Computed values

## K₂MgSiS₄ (I4̄2m, no. 121)
r2SCAN+rVV10 results
volume per atom: 22.8 Å³ per atom

## MgAl₂SiN₄ (P2₁, no. 4)
r2SCAN+rVV10 results
volume per atom: 10.4 Å³ per atom

## BeSi4O9 (Ccc2)
r2SCAN results
bulk modulus B: 59 GPa

## Pd3Te (I-4)
r2SCAN results
volume per atom: 17.4 Å³ per atom

## KSc₆Zr₂N₉ (P3̄m1, no. 164), (0001) surface plane
r2SCAN results
E_vac − EF: 1.80 eV

## Nb14CrB30 (P6/mmm)
r2SCAN results
total magnetic moment per atom: 0.07 μB per atom

## SnTe (Pnma)
G0W0 with spin-orbit coupling results
calculated band gap: 0.52 eV
experiment: SnTe (Fm-3m): band gap 0.18 eV

## CaPbS₂ (Fd3̄m, no. 227)
r2SCAN+rVV10 results
bulk modulus B: 62 GPa

## Rb₄PbO₄ (P1̄, no. 2)
G0W0@r2SCAN (with r2SCAN's spin-orbit coupling added) results
minimum vertical band gap from one-shot GW with spin-orbit coupling: 4.01 eV
calculated minimum direct gap minus fundamental gap from G0W0 with spin-orbit coupling: 0.04 eV

## lanthanum niobate (LaNbO₄) (C2/c, no. 15)
r2SCAN+rVV10 results
volume per atom: 13.7 Å³ per atom

## CsPaS₃ (Pm3̄m, no. 221)
DD-r2SCANH with spin-orbit coupling results
calculated band gap: 1.97 eV

## pyrochlore Lu₂Pt₂O₇
HSE06 results
calculated smallest direct gap: 3.84 eV
calculated band gap with SOC: 3.27 eV

## Ho2PtGe6 (Cmce)
r2SCAN results
volume per atom: 19.6 Å³ per atom

## La₈Sc₈SbAsSe₁₂S₈Br₂ (P1, no. 1)
r2SCAN results
E_f: -2.15 eV per atom

## Li₅Hf₃N₆ (P31m, no. 157)
r2SCAN results
bulk modulus B: 145 GPa

## Rb2HgH4 (Fddd)
r2SCANh results
total magnetic moment per atom: 0.00 μB per atom